First-principles data

1. ZnIn₂Ga₈ intermetallic in P4/mmm: r2SCAN meta-GGA shortest Zn–Ga distance 2.61 Å, nearest-neighbour spacing d(Ga–Ga) 2.74 Å, shortest In–Ga distance 3.00 Å
2. Ce2NpN2Se2 in C2/m: r2SCAN meta-GGA shortest Np–N distance 2.09 Å, shortest Ce–N distance 2.41 Å, shortest Np–Se distance 2.93 Å
3. Pd6PtGe in Cmmm: r2SCAN meta-GGA shortest Pd–Ge distance 2.52 Å, shortest Pd–Pt distance 2.70 Å, nearest-neighbour spacing d(Pd–Pd) 2.71 Å
4. Sc₁₁Os₄ intermetallic in Fm-3m: r2SCAN meta-GGA shortest Sc–Os distance 2.65 Å
5. Rb2SnAs2 in Ibam: r2SCAN+rVV10 shortest Sn–As distance 2.63 Å, shortest Rb–As distance 3.52 Å
6. Tl4Ho3PuS8 in R-3m: r2SCAN+rVV10 shortest Ho–S distance 2.73 Å, shortest Pu–S distance 2.78 Å, shortest Tl–S distance 3.18 Å
7. tavorite-type LiMg(SO₄)F: r2SCAN meta-GGA shortest S–O distance 1.47 Å, shortest Li–F distance 1.84 Å, shortest Mg–F distance 1.93 Å
8. C₂₈H₁₄I₂N₄S₁₂ in P-1: r2SCAN+rVV10 shortest C–H distance 1.08 Å, shortest C–N distance 1.16 Å, nearest-neighbour spacing d(C–C) 1.35 Å, shortest C–S distance 1.73 Å, shortest C–I distance 2.08 Å
9. Ba₆InSi₂ (barium indium silicide) in Immm: r2SCAN meta-GGA nearest-neighbour spacing d(Si–Si) 2.46 Å, shortest Ba–Si distance 3.29 Å, shortest Ba–In distance 3.61 Å
10. La₂Ir₃CuGa₄ intermetallic in P-4m2: r2SCAN meta-GGA shortest Cu–Ga distance 2.49 Å, shortest Ir–Ga distance 2.49 Å, shortest La–Ir distance 3.26 Å
11. CoP₄O₁₁ (cobalt ultraphosphate) in P-1: r2SCAN+U shortest P–O distance 1.45 Å, shortest Co–O distance 2.02 Å
12. Cs₄YAc₃O₈ (cesium yttrium actinium oxide) in R-3m: r2SCAN meta-GGA shortest Y–O distance 2.38 Å, shortest Ac–O distance 2.52 Å, shortest Cs–O distance 3.13 Å
13. ScTaC (scandium tantalum carbide) in Pmmn: r2SCAN meta-GGA shortest Ta–C distance 2.18 Å, shortest Sc–C distance 2.25 Å
14. Na₂Tl intermetallic in C222₁: r2SCAN meta-GGA shortest Na–Tl distance 3.16 Å, nearest-neighbour spacing d(Tl–Tl) 3.19 Å, nearest-neighbour spacing d(Na–Na) 3.28 Å
15. Rb₂SeI₂Br₄ in I4/m: r2SCAN+rVV10 shortest Se–Br distance 2.59 Å, shortest Se–I distance 2.80 Å, shortest Rb–Br distance 3.65 Å
16. C₂₄H₂₆Cd₂N₄O₁₀ in P-1: r2SCAN+rVV10 shortest Cd–O distance 2.22 Å
17. LaCuTeS in R-3m: r2SCAN+rVV10 shortest Cu–Te distance 2.68 Å, shortest La–S distance 2.77 Å
18. WCrCo2 in P4/mmm: r2SCAN meta-GGA shortest Cr–Co distance 2.56 Å, shortest W–Co distance 2.56 Å
19. Rb₃PaU₃Te₈ (rubidium protactinium uranium telluride) in R-3m: r2SCAN+rVV10 shortest Pa–Te distance 3.12 Å, shortest U–Te distance 3.17 Å, shortest Rb–Te distance 3.63 Å
20. KLiHgBr₄ (potassium lithium mercury bromide) in P2₁/m: r2SCAN+rVV10 shortest Li–Br distance 2.47 Å, shortest Hg–Br distance 2.55 Å, shortest K–Br distance 3.31 Å
21. RhS2 in Pnma: r2SCAN meta-GGA nearest-neighbour spacing d(S–S) 2.20 Å, shortest Rh–S distance 2.30 Å
22. C₁₅H₁₃Br₂ClN₂O₃ in P-1: r2SCAN+rVV10 shortest C–Cl distance 1.74 Å, shortest C–Br distance 1.89 Å
23. La₁₄AlBi intermetallic in P4/mmm: r2SCAN meta-GGA shortest La–Al distance 3.55 Å, nearest-neighbour spacing d(La–La) 3.56 Å, shortest La–Bi distance 3.64 Å
24. Rb₃Tl₃CdBr₈ (rubidium thallium cadmium bromide) in R-3m: r2SCAN+rVV10 shortest Cd–Br distance 2.82 Å, shortest Tl–Br distance 3.30 Å, shortest Rb–Br distance 3.36 Å
25. YBi2SbO8 in Cmmm: r2SCAN meta-GGA shortest Sb–O distance 2.00 Å, shortest Bi–O distance 2.18 Å, shortest Y–O distance 2.23 Å
26. PtAg2Zn6 in C2/c: r2SCAN meta-GGA shortest Pt–Zn distance 2.57 Å, nearest-neighbour spacing d(Zn–Zn) 2.60 Å, shortest Ag–Zn distance 2.68 Å
27. Ca₈RuAg₂ intermetallic in Cm: r2SCAN meta-GGA shortest Ca–Ru distance 2.92 Å, shortest Ca–Ag distance 2.99 Å
28. La₄Sn intermetallic in Imma: r2SCAN meta-GGA nearest-neighbour spacing d(La–La) 3.17 Å, shortest La–Sn distance 3.51 Å
29. CaPt₂Bi₂ intermetallic in P2₁/m: r2SCAN+rVV10 shortest Pt–Bi distance 2.74 Å, shortest Ca–Pt distance 2.96 Å
30. Zr₃Sb₅ (zirconium antimonide) in P-4n2: r2SCAN meta-GGA shortest Zr–Sb distance 2.84 Å
31. RbAl(NH₂)₄ in P4/n: r2SCAN+rVV10 shortest N–H distance 1.02 Å, shortest Al–N distance 1.86 Å, shortest Rb–N distance 3.24 Å
32. C₂₀H₁₈N₄O₁₅P₂V₄ in P-1: r2SCAN+rVV10 shortest H–O distance 1.00 Å, shortest H–C distance 1.08 Å, shortest N–C distance 1.33 Å, shortest P–O distance 1.51 Å, shortest V–O distance 1.59 Å